- CdZn2S3 [P3m1], +2.4% biaxial strain in the (11-20) plane: DFT-PBEsol lowest optical phonon at the zone centre (negative if imaginary) 51.37 cm⁻¹, mean lattice thermal conductivity at 300 K 10.08 W/(m K), lattice thermal conductivity across the c axis at 300 K 10.36 W/(m K), lattice thermal conductivity along the c axis at 300 K 9.513 W/(m K), mean lattice thermal conductivity at 300 K with a single isotope of each element 10.54 W/(m K)
- CuAuCa₄ [I422]: PET-MAD-S 1.6 (machine-learned potential) (remark: without LO-TO splitting) highest zone-center phonon 191 cm-1